| Formula | Space group | Case | Functional | Remark | Result |
|---|---|---|---|---|---|
| Zn3S2Te | P6_3mc | - | DFT (PBEsol) | - | cell volume per atom 21.9 Å³ per atom |
| FeB-type titanium monosilicide | Pnma | biaxially strained by +0.5% in the (001) plane | HSE06 hybrid DFT | - | near-Fermi-level density of states (DOS, window half-width ≈ 0.2 eV) 0.182 states/eV per atom; E(ε) − E(0) 0.822 meV atom⁻¹; average of the two in-plane principal stresses (tension taken as positive) 1.673 GPa |
| Mo2PtNi | Cmmm | - | RPA@PBEsol | doubtful: it includes the strain energy of another functional's geometry | E_form -0.13 eV/atom |
| Ca2CdTeO6 | R3 | - | PET-OMat-S (machine-learned potential) | - | cell volume per atom 13.8 Å³ per atom |
| Mn3FeAl4 | P4/mmm | +3% biaxial strain in the (110) plane | v2-sregTM | - | magnetic moment 0.87 μ_B/atom |
| Zr2TiCu | P4/mmm | biaxially strained by +3% in the (100) plane | SevenNet-0 (machine-learned potential) | - | lowest zone-center optical phonon frequency (negative if imaginary) 90.73 cm-1 |
| Ge8SSe6Te | Cmmm | - | DFT (PBEsol) | - | lowest zone-center optical phonon frequency (negative if imaginary) -84.87 cm-1 |
| Y4SiGe3 | Cm | - | PET-OMat-S (machine-learned potential) | - | maximum zone-centre phonon frequency ω_max of the modelled cell 274.8 cm-1; alloy formation enthalpy from the Cmcm parent compounds YSi and YGe 6.899 meV atom⁻¹ |